First-principles data

| Compound | Symmetry | System | Method | Remark | Result |
|---|---|---|---|---|---|
| monoclinic Ni2Pt3Co | C2/m, #12 | (100)-oriented surface, t_film = 19.4 Å | PBEsol+DMFT | - | maximum long-time d-shell magnetic moment in the paramagnetic phase 1.583 Bohr magnetons; maximum equal-time d-shell moment 1.919 Bohr magnetons; quasiparticle mass enhancement factor m*/mb 2.640 |
| Ag2Cr2SiS6 | C2/m | (010) surface, 5.1 Å film | PBEsol+DMFT | not the ground state | maximum long-time d-shell magnetic moment in the paramagnetic phase 3.263 Bohr magnetons; maximum equal-time d-shell moment 3.479 Bohr magnetons |
| tetragonal Ni5MnSe8 | I-4m2, #119 | Cu on the Ni site (CuNi) (6-fold site), substitution level 1/10 | PBEsol+DMFT | - | maximum long-time d-shell magnetic moment in the paramagnetic phase 2.128 Bohr magnetons; maximum equal-time d-shell moment 2.861 Bohr magnetons |
| tetragonal Ga5Co4Rh | P4/mmm, #123 | - | PBEsol+DMFT | - | maximum long-time d-shell magnetic moment in the paramagnetic phase 0.231 Bohr magnetons; maximum equal-time d-shell moment 1.381 Bohr magnetons; quasiparticle mass enhancement factor m*/mb 1.513 |
| Mn2Co3Ge | P-3m1 | (10-10) surface, 3.5 Å film | PBEsol+DMFT | - | maximum long-time d-shell magnetic moment in the paramagnetic phase 3.950 Bohr magnetons; maximum equal-time d-shell moment 4.030 Bohr magnetons |
| tetragonal ordered Hf0.2Zr0.6Ti0.2N | I4mm, #107 | O on the N site (ON) (next to 1 Hf, 1 Ti and 4 Zr), with 20% oxygen | PBEsol+DMFT | - | maximum long-time d-shell magnetic moment in the paramagnetic phase 0.195 Bohr magnetons; maximum equal-time d-shell moment 1.479 Bohr magnetons |
| TiCo2Al2 | R3m | (11-20) surface, 4.1 Å film | PBEsol+DMFT | doubtful: the cells may differ in a second way, such as a distortion that only some of them made, so their differences needn't come from the stated change | maximum long-time d-shell magnetic moment in the paramagnetic phase 0.956 Bohr magnetons; quasiparticle mass enhancement factor m*/mb 2.450 |
| cubic IrRuMnNb | F-43m, #216 | - | PBEsol+DMFT | - | maximum long-time d-shell magnetic moment in the paramagnetic phase 3.898 Bohr magnetons; maximum equal-time d-shell moment 4.006 Bohr magnetons |
| tetragonal Ni2MgP2 | I4/mmm, #139 | - | PBEsol+DMFT | - | maximum long-time d-shell magnetic moment in the paramagnetic phase 0.049 Bohr magnetons; maximum equal-time d-shell moment 0.954 Bohr magnetons |
| monoclinic Mn2CdBr6 | C2/m, #12 | freestanding sheet, 2L | PBEsol+DMFT | - | maximum long-time d-shell magnetic moment in the paramagnetic phase 4.872 Bohr magnetons; maximum equal-time d-shell moment 4.885 Bohr magnetons |
| orthorhombic In2CrSe4 | Imma, #74 | neutral antisite In on the Se sublattice (InSe) (next to 2 Cr and 2 In), supercell of 28 atoms | PBEsol+DMFT | - | maximum long-time d-shell magnetic moment in the paramagnetic phase 4.118 Bohr magnetons; maximum equal-time d-shell moment 4.227 Bohr magnetons |
| tetragonal Pt4Fe | I4/m, #87 | (100)-oriented surface, t_film = 9.2 Å | PBEsol+DMFT | - | maximum long-time d-shell magnetic moment in the paramagnetic phase 2.983 Bohr magnetons; maximum equal-time d-shell moment 3.103 Bohr magnetons |
| cubic Os3CoV4 | Im-3m, #229 | - | PBEsol+DMFT | - | maximum long-time d-shell magnetic moment in the paramagnetic phase 1.104 Bohr magnetons; maximum equal-time d-shell moment 1.830 Bohr magnetons |
| tetragonal MoFeO4Cl | P4/nmm, #129 | freestanding sheet, 2L | PBEsol+DMFT | not the ground state | maximum long-time d-shell magnetic moment in the paramagnetic phase 4.645 Bohr magnetons; maximum equal-time d-shell moment 4.681 Bohr magnetons |
| tetragonal Pd8Ta | I4/mmm, #139 | - | PBEsol+DMFT | - | maximum long-time d-shell magnetic moment in the paramagnetic phase 0.027 Bohr magnetons; maximum equal-time d-shell moment 0.726 Bohr magnetons; quasiparticle mass enhancement factor m*/mb 1.052 |
| trigonal AlCrF6 | P-31c, #163 | Hg on the Al site (HgAl), substitution level 1/6 | PBEsol+DMFT | - | maximum long-time d-shell magnetic moment in the paramagnetic phase 2.906 Bohr magnetons; maximum equal-time d-shell moment 3.003 Bohr magnetons |
| cubic manganese aluminum | Pm-3m, #221 | Mg on the Al site (MgAl), substitution level 1/16 | PBEsol+DMFT | - | maximum long-time d-shell magnetic moment in the paramagnetic phase 2.629 Bohr magnetons; maximum equal-time d-shell moment 3.000 Bohr magnetons |
| rhombohedral Al6Ni | R-3, #148 | (10-11)-oriented surface, t_film = 13.8 Å | PBEsol+DMFT | - | maximum long-time d-shell magnetic moment in the paramagnetic phase 0.052 Bohr magnetons; maximum equal-time d-shell moment 0.993 Bohr magnetons; quasiparticle mass enhancement factor m*/mb 1.063 |
| rhombohedral Ru2Zn5Ca3O12 | R32, #155 | - | PBEsol+DMFT | - | maximum long-time d-shell magnetic moment in the paramagnetic phase 1.688 Bohr magnetons; maximum equal-time d-shell moment 2.042 Bohr magnetons |
| Sc2S3 | Fddd | Mo substituting for Sc (site 1 of 2), 1 in 16 | PBEsol+DMFT | - | maximum long-time d-shell magnetic moment in the paramagnetic phase 2.555 Bohr magnetons; maximum equal-time d-shell moment 2.866 Bohr magnetons |
| monoclinic AlTi5Sb2 | C2/c, #15 | neutral missing Al atom (VAl), supercell of 32 atoms | PBEsol+DMFT | - | maximum long-time d-shell magnetic moment in the paramagnetic phase 0.274 Bohr magnetons; maximum equal-time d-shell moment 1.704 Bohr magnetons |
| Fe2P2O7 | P21/c | (010) surface, 9.8 Å film | PBEsol+DMFT | - | maximum long-time d-shell magnetic moment in the paramagnetic phase 3.887 Bohr magnetons; maximum equal-time d-shell moment 3.901 Bohr magnetons |
| tetragonal Pt5Ni3Si4 | I-42m, #121 | - | PBEsol+DMFT | - | maximum long-time d-shell magnetic moment in the paramagnetic phase 0.077 Bohr magnetons; maximum equal-time d-shell moment 0.979 Bohr magnetons; quasiparticle mass enhancement factor m*/mb 1.161 |
| NiCo2S4 | Fd-3m | neutral Ni vacancy, 28-atom cell | PBEsol+DMFT | - | maximum long-time d-shell magnetic moment in the paramagnetic phase 0.138 Bohr magnetons; maximum equal-time d-shell moment 1.351 Bohr magnetons |
| B20 iron monosilicide | - | vanadium on the Si site, substitution level 1/16 | PBEsol+DMFT | - | maximum long-time d-shell magnetic moment in the paramagnetic phase 0.593 Bohr magnetons; maximum equal-time d-shell moment 1.811 Bohr magnetons |
| hexagonal CrHfP | P-62m, #189 | - | PBEsol+DMFT | - | maximum long-time d-shell magnetic moment in the paramagnetic phase 0.347 Bohr magnetons; maximum equal-time d-shell moment 1.927 Bohr magnetons; quasiparticle mass enhancement factor m*/mb 1.329 |
| double perovskite NiMnIn2O6 | - | (010)-oriented surface, t_film = 5.3 Å | PBEsol+DMFT | - | maximum long-time d-shell magnetic moment in the paramagnetic phase 2.920 Bohr magnetons; maximum equal-time d-shell moment 3.123 Bohr magnetons |
| tetragonal Pd4PtFe5 | P4/mmm, #123 | - | PBEsol+DMFT | - | maximum long-time d-shell magnetic moment in the paramagnetic phase 2.725 Bohr magnetons; maximum equal-time d-shell moment 2.886 Bohr magnetons |
| monoclinic VNbHf2N4 | Cm, #8 | - | PBEsol+DMFT | - | maximum long-time d-shell magnetic moment in the paramagnetic phase 0.430 Bohr magnetons; maximum equal-time d-shell moment 1.771 Bohr magnetons; quasiparticle mass enhancement factor m*/mb 1.490 |
| orthorhombic CuBa2O3 | Immm, #71 | - | PBEsol+DMFT | - | maximum long-time d-shell magnetic moment in the paramagnetic phase 0.052 Bohr magnetons; maximum equal-time d-shell moment 0.689 Bohr magnetons |
| monoclinic Ni5Pd2Co2 | C2/m, #12 | - | PBEsol+DMFT | - | maximum long-time d-shell magnetic moment in the paramagnetic phase 1.558 Bohr magnetons; maximum equal-time d-shell moment 1.862 Bohr magnetons; quasiparticle mass enhancement factor m*/mb 3.498 |
| orthorhombic Fe2CsSe3 | Cmcm, #63 | - | PBEsol+DMFT | - | maximum long-time d-shell magnetic moment in the paramagnetic phase 0.901 Bohr magnetons; maximum equal-time d-shell moment 2.020 Bohr magnetons; quasiparticle mass enhancement factor m*/mb 2.193 |